DFT results

ordered Cd0.2Hg0.8Se0.6S0.2Te0.2 (space group C222_1, no. 20) was studied in DFT-PBEsol, where its alloy formation enthalpy from the I-4m2 parent compounds CdHg4Se4Te and CdHg4S4Te equals 5.531 meV atom⁻¹.
Within DFT-PBEsol, ordered Cd0.2Hg0.8Se0.3S0.5Te0.2 (space group C2, no. 5) is found to have an alloy formation enthalpy from the I-4m2 parent compounds CdHg4Se4Te and CdHg4S4Te of 9.526 meV atom⁻¹.